Calculated properties

Task: estimate the DFT-r2SCAN result for Ba2Pt4Zn5 (Fmmm).
Answer: N(E_F) with SOC 0.25 per eV per atom

Task: estimate the DFT-r2SCAN result for Ir5 Mo4 Zn1 (No. 123).
Answer: N(E_F) with SOC 0.48 per eV per atom

Q: What does DFT-r2SCAN give for As2 Ni8 Pt1 (No. 8)?
A: The N(E_F) with SOC is 0.86 per eV per atom.

Q: What does r2SCAN+rVV10 give for Bi2 Cd1 (No. 12)?
A: The N(E_F) with SOC is 0.61 per eV per atom.

Task: estimate the r2SCAN+rVV10 result for telluronevskite (Bi3TeSe2).
Answer: N(E_F) with SOC 0.04 per eV per atom

Q: What does DFT-r2SCAN give for Zr4AuInN2 (P-6m2)?
A: The N(E_F) with SOC is 0.43 per eV per atom.

Q: What does DFT-r2SCAN give for AuCu3-type TmPt3?
A: The N(E_F) with SOC is 0.74 per eV per atom.

Task: estimate the r2SCAN+rVV10 result for Ca3 Cu2 P4 Sn2 (No. 164).
Answer: N(E_F) with SOC 0.04 per eV per atom